First-principles data

When CF2 on alpha-cristobalite SiO2(101) bearing 4.9 surface Si-CH3 groups per nm² (0.61 intact molecules per nm²) is calculated with rev-vdW-DF2//r2SCAN+rVV10 (remark: not checked against measurements; at best metastable, as a reacted form is lower in r2SCAN+rVV10), the E_ads (negative for stable adsorption) is -0.14 eV.
We ran rev-vdW-DF2//r2SCAN+rVV10 on SiH2(NEt2)2 adsorbed on Si(100)-(2×1), with one Cl on each dimer atom (0.42 intact molecules per nm²) (remark: not checked against measurements) and found that its E_ads (negative for stable adsorption) is -0.47 eV.
We ran RPBE-D3//r2SCAN+rVV10 on SiH3(NiPr2) precursor or reactant on an unpassivated α-Al2O3(0001) surface (0.73 intact molecules per nm²) (remark: not checked against measurements; at best metastable, as a reacted form is lower in r2SCAN+rVV10) and found that its E_ads (negative for stable adsorption) is -1.85 eV.
When pyridine adsorbed on bare monoclinic HfO2(-111) (0.76 intact molecules per nm²) is calculated with rev-vdW-DF2//r2SCAN+rVV10, the E_ads (negative for stable adsorption) is -1.34 eV.